Simulation summary

AgZn3 (Cmcm) by r²SCAN → reflectance trough wavelength 690 nm, reflectance at the dip 57 %
TmMgGa (P-62m) by r²SCAN → reflectance trough wavelength 400 nm, reflectance at the dip 54 %
RuRhGa2 (Fm-3m) by r²SCAN → reflectance trough wavelength 400 nm, reflectance at the dip 36 %
TlAg2InSe4 (I-4) by r2SCAN+rVV10 → reflectance trough wavelength 570 nm, reflectance at the dip 22 %
ZrTa2Ir9 (P4/mmm) by r²SCAN → reflectance trough wavelength 700 nm, reflectance at the dip 47 %
Sc3WC3 (Cmcm) by r²SCAN → reflectance trough wavelength 400 nm, reflectance at the dip 34 %
Ba4Pd3Cu (Pmm2) by r²SCAN → reflectance trough wavelength 440 nm, reflectance at the dip 39 %
BaAuGe2 (Cmcm) by r²SCAN → reflectance trough wavelength 420 nm, reflectance at the dip 34 %